Computed values

Mn4Ir2AlB2 (Cmmm)
functional: r2SCAN
cell volume per atom: 11.6 Å³/atom

elemental boron (B) (No. 166)
functional: r2SCAN
enthalpy of formation: 0.18 eV per atom
expt.: B (amorphous): formation enthalpy = 0.9 kcal/mol (298 K)

PtMoTe4 (P-1)
functional: r²SCAN+rVV10
crystal density: 8.57 g/cc
cohesive energy of the solid: 4.02 eV per atom
total DOS at the Fermi energy: 0.204 per eV per atom

Ca3Co2O5 (C2)
functional: r²SCAN+U
theoretical lowest direct bandgap: 2.24 eV